First-principles data

compound; space group; case; functional; result
W₃CrCN₃; P3m1, trigonal; neutral antisite Cr on the W sublattice (Cr(W)) (site 2 of 3), supercell of 32 atoms; r²SCAN+rVV10; density of states within about 0.4 eV of the Fermi level 0.525 states/eV per atom
UPt(112̄0); R3̄m, rhombohedral; 5.7 Å thick; r2SCAN; "density of states within about 0.2 eV of the Fermi level 1.062 states/eV per atom; spin polarisation near the Fermi level 41.72 %; largest spin moment on one atom 2.745 μB"